DFT results

r2SCAN run on CaZrAl8 (space group C2/m) finished: mean distance from the Ca site to its 20 nearest neighbours = 3.608 Å